Computed values

- SnSiO4 (Cmmm), +2% uniaxial strain along [001], other dimensions held: DFT-r2SCAN E<sub>strain</sub> 5.877 meV per atom, applied uniaxial stress (σ > 0 for tension) 9.812 GPa
- post-perovskite MgGeO<sub>3</sub> (Cmcm), -1% equibiaxial strain in (100): TPSS E<sub>strain</sub> 2.949 meV per atom, direction-averaged in-plane stress σ<sub>ip</sub> (positive for tension) -4.643 GPa
- hexagonal close-packed Ti, uniaxially strained by -2% along [0001]: spline MEAM (force field) E<sub>strain</sub> 2.988 meV per atom, applied uniaxial stress (σ > 0 for tension) -2.643 GPa
- YScIn2N4 (P4mm), +2% biaxial strain in the (001) plane: DFT-r2SCAN E<sub>strain</sub> 8.759 meV per atom, direction-averaged in-plane stress σ<sub>ip</sub> (positive for tension) 5.198 GPa